Computed values

rhombohedral Li2MgZnF6 (R3, no. 146) / r²SCAN / formation energy relative to the convex hull: 11 meV per atom / cohesive energy (E_coh): 4.35 eV/atom / crystallographic density D_x: 3.60 g/cm³
rhombohedral Rb2HgNpCl6 (R-3, no. 148) / r2SCAN+rVV10 / formation energy relative to the convex hull: 103 meV per atom / cohesive energy (E_coh): 3.53 eV/atom / crystallographic density D_x: 4.07 g/cm³ / ΔH_f (incl. SOC): -2.002 eV/atom